Computed values

At the r2SCAN+U level, MoCa$_{2}$F$_{8}$ (C2/m, #12) (at 300 K) shows a wavenumber below which vibrational modes carry 50% of the heat current of 51 cm^-1 and a wavenumber below which vibrational modes carry 90% of the heat current of 206 cm^-1.
At the r2SCAN+rVV10 level, NdKTe$_{2}$ (R-3m, #166) (at 300 K) shows a wavenumber below which vibrational modes carry 50% of the heat current of 50 cm^-1 and a wavenumber below which vibrational modes carry 90% of the heat current of 104 cm^-1.
According to r²SCAN, PdP2O7 (P21/c) (at 600 K) has a wavenumber below which vibrational modes carry 50% of the heat current of 57 cm^-1 and a wavenumber below which vibrational modes carry 90% of the heat current of 173 cm^-1.
According to r2SCAN+rVV10, ZnBa$_{2}$AsN (P2$_{1}$/m, #11) (at 300 K) has a wavenumber below which vibrational modes carry 50% of the heat current of 40 cm^-1 and a wavenumber below which vibrational modes carry 90% of the heat current of 110 cm^-1.
At the r2SCAN+rVV10 level, Cs2Pt3S4 (Fmmm) (at 300 K) shows a wavenumber below which vibrational modes carry 50% of the heat current of 49 cm^-1 and a wavenumber below which vibrational modes carry 90% of the heat current of 144 cm^-1.
At the r²SCAN level, CsYSe$_{2}$O$_{6}$ (Pa-3, #205) (at 300 K) shows a wavenumber below which vibrational modes carry 50% of the heat current of 30 cm^-1 and a wavenumber below which vibrational modes carry 90% of the heat current of 139 cm^-1.
According to r²SCAN, GaSbO4 (I41md) (at 300 K) has a wavenumber below which vibrational modes carry 50% of the heat current of 95 cm^-1 and a wavenumber below which vibrational modes carry 90% of the heat current of 216 cm^-1.
According to r2SCAN+rVV10, ScLaTe$_{3}$ (Pnma, #62) (at 300 K) has a wavenumber below which vibrational modes carry 50% of the heat current of 33 cm^-1 and a wavenumber below which vibrational modes carry 90% of the heat current of 121 cm^-1.